Computed values

The (010) surface of Ge3SSeTe [Cm] (4.0 Å film) was studied in PBE, where its ionization energy equals 5.0 eV.
Within PBEsol, a two-dimensional (2D) nanosheet of tantalum niobium sulfide Ta₃NbS₈ is found to have a mean in-plane Young's modulus of the sheet of 99.50 N/m.
A neutral O vacancy (site 2 of 3) in Mg4H2O5 [P-3m1] (44-atom cell, from the pure elements) was studied in MACE-MPA-0+D3(BJ) (machine-learned potential), where its defect formation energy equals 4.4 eV.
the antifluorite Li₂S(110) surface (6.1 Å film) was studied in PET-OMAD-S (machine-learned potential), where its surface energy equals 0.6 J/m2.
The (110) surface of thortveitite-type Mg2As2O7 [C2/m] (10.2 Å film) was studied in PBEsol, where its ionization energy equals 7.7 eV.
A two-dimensional (2D) nanosheet of Zn₂PI [R3m, #160] (1 layer) was studied in rev-vdW-DF2 (remark: doubtful), where its electron affinity equals 3.0 eV.
Within r2SCAN+rVV10, the Pt_Fe⁰ defect in Fe-Co-Pt-Ni compound FeCo₂PtNi₄ [P-4m2, #115] (32-atom cell, from the pure elements) (remark: doubtful: it includes the strain energy of another functional's geometry) is found to have a defect formation energy of 0.2 eV.
Within PBE+D3, the Al_As⁰ defect in CuAu-ordered AlInAs₂ [P-4m2, #115] (32-atom cell) (remark: doubtful) is found to have a net spin moment of the cell of 0.136 μB and a largest spin moment on one atom of 0.011 μB.